mBJ run on InAl5P2Sb4 in Cm finished: electron effective mass m* = 0.20 m_e
HSE06 hybrid DFT run on Mg₂SnSiAs₄ in I4̄, (100)-plane biaxial strain: -1% finished: computed bandgap energy = 1.95 eV
PET-MAD-S 1.6 (machine-learned potential) run on Au₇Cu in Cmmm (remark: doubtful: it relaxed to a cell whose proportions differ from the given one's by over 8%) finished: mean atomic volume = 17.1 Å³ per atom
r2SCAN meta-GGA run on Zn₃HfSe₂Br₆ in P2₁/c finished: computed minimum direct band gap = 2.661 eV